Simulation summary

Si₂H₆* → 2 SiH₃* on Si-terminated CoSi₂(111) with 6.3 CH₂CHCH₂/nm² preadsorbed, 1.12 nm² cell / RPBE//rev-vdW-DF2 (remark: not checked against measurements; the surface itself rearranges; the layer rearranges into a higher form than its reference, and a lower one may exist; the search may have missed a lower arrangement of the layer) / reaction energy with each species adsorbed separately 1.56 eV
gaseous SiH3CH2SiH2Me, name: 1,3-disilabutane / binary-encounter-Bethe (BEB) theory on G0W0 levels//ωB97X-D3(BJ) (remark: not checked against measurements) / total EI cross section (100 eV) 13.9 Å² / total EI cross section (200 eV) 10.5 Å² / total EI cross section (500 eV) 5.90 Å² / total EI cross section (1000 eV) 3.51 Å²